DFT results

Compound & Symmetry & System & Method & Remark & Result \\
\hline
Ge4SiSe6 & Cc, No. 9 & substitutional Ga on the Ge site (GaGe) & the study of a defect (r²SCAN+rVV10, against HSE06's band edges) & - & ΔH_f of the defect at E_F = E_VBM + E_g/2 in its most favorable growth limit 0.48 eV \\
Ni5HfO4(BO3)2 & Pnma, No. 62 & - & r²SCAN+U & - & density 6.17 g/cc; energy above the lowest-energy combination of other phases -2 meV atom⁻¹ \\
Fe3B2 & P4/mbm & - & r2SCAN meta-GGA & - & incompressibility 235 GPa \\
intermetallic PdIn3 (130) & Cmcm, No. 63 & - & r2SCAN meta-GGA & - & workfunction 4.24 eV \\
zinc orthogermanate (Zn2GeO4) & R-3, No. 148 & (11-20)-oriented surface & band alignment (HSE06, as a correction to r²SCAN) & about 0.8 eV more on a face of like energy & conduction-band discontinuity ΔE_C with respect to GaN (HSE06 hybrid functional) -1.85 eV; HSE06 barrier min(Φ_e, Φ_h) for injection from GaN at the most stable surface -1.85 eV \\
rubidium gold sulfide RbAuS3 & C2/c, No. 15 & - & r²SCAN+rVV10 & - & calculated minimum direct energy gap 2.25 eV \\
intermetallic ScFeCo2 & R-3m, No. 166 & - & r2SCAN meta-GGA & - & enthalpy of formation -0.23 eV per atom \\
NbMoN2 & Pmmn & neutral N vacancy & r2SCAN meta-GGA & - & change in total supercell magnetisation on introducing a vacancy 0.00 μB \\
ordered ZnSe0.2S0.8 & I-4m2, No. 119 & - & G0W0 with spin-orbit coupling & - & calculated bandgap 3.36 eV \\
MgHfO3 & R3c & - & a fit to the RPA's screening (on r²SCAN's bands) & - & screening wavenumber 1.45 Å⁻¹ \\
Cu2C3Se3 (110) & P-1, No. 2 & - & the study of adsorption in HSE06+D4 (starting from r²SCAN's structures) & - & E_ads(H) from HSE06+D4 0.00 eV; HSE06-D4 adsorption energy of CO -0.81 eV; hydrogen adsorption energy minus CO adsorption energy from HSE06 with the D4 dispersion correction 0.81 eV \\
Hf7SiO16 & Pc & - & r2SCAN meta-GGA & - & density 9.38 g/cc; energy above the lowest-energy combination of other phases 105 meV atom⁻¹; cohesive energy 7.55 eV per atom \\
yttrium tantalum nitride YTaN2 & R-3m, No. 166 & - & r2SCAN meta-GGA & - & incompressibility 253 GPa \\
PdBe3Cd4Sn8P16 & I-4 & - & HSE06 hybrid DFT & - & calculated bandgap 0.00 eV \\
Y10S19 & P42/n & - & r²SCAN+rVV10 & - & density 4.24 g/cc; energy above the lowest-energy combination of other phases -10 meV atom⁻¹; cohesive energy 5.63 eV per atom \\
InAlN2 & P21 & neutral Al vacancy, Al-rich & r2SCAN meta-GGA & - & formation enthalpy 9.29 eV \\